Computed values

cubic Y2O3 (Ia-3), Ge on Y's site next to a vacancy of O, charge 0, spin 1/2, on the Y site with 6 O at a mean 2.28 Å, about C1 symmetry, nucleus: Y with 5 O at 2.16 to 2.35 Å, 3.68 Å from the atom with the most spin
functional: r2SCAN on HSE06 geometries
remark: this charge is never the stable one; the isotropic part lacks core polarization
⁸⁹Y Fermi contact coupling a_iso: -11.5 MHz
A_dip(⁸⁹Y) (A∥ = A_iso + 2A_dip): -2.29 MHz

orthorhombic hafnia (HfO2) (Pca21), defect pair of Hf-site Y and Hf-site Al, charge -1, spin 1/2, about C1 symmetry, nucleus: Y with 7 O at 2.13 to 2.56 Å, part of the defect, 2.56 Å from the atom with the most spin
functional: r2SCAN on HSE06 geometries
remark: this charge is never the stable one; the electron may be partly the host's own; the isotropic part lacks core polarization
⁸⁹Y Fermi contact coupling a_iso: -0.01 MHz
A_dip(⁸⁹Y) (A∥ = A_iso + 2A_dip): -1.12 MHz